formula & space group & functional & other spins edge below the valence band top [eV] & other spins edge above the conduction band bottom [eV] \\
\hline
monoclinic CCl2Eu2N2 & C2/m, monoclinic & r²SCAN & 3.57 & 0.41 \\
CsUTe6 & Pnma & r2SCAN+rVV10 & 0.51 & 0.40 \\
monoclinic Br6In2Np & P2_1/c, monoclinic & r2SCAN+U & 0.06 & 0.77 \\
triclinic F6FeLi2Mg & P1, triclinic & r2SCAN+U & 1.91 & 0.27 \\
monoclinic copper(II) tetrachloroaluminate & P2_1/c, monoclinic & r2SCAN+U+rVV10 & 0.03 & 4.28 \\
triclinic FeK4P2S8 & P-1, triclinic & r2SCAN+rVV10 & 0.66 & 0.54 \\
triclinic CrNa2Se6Ti2 & P-1, triclinic & r²SCAN & 0.37 & 0.05 \\
monoclinic NaNp3Rb2S8 & Pc, monoclinic & r2SCAN+rVV10 & 0.76 & 1.04 \\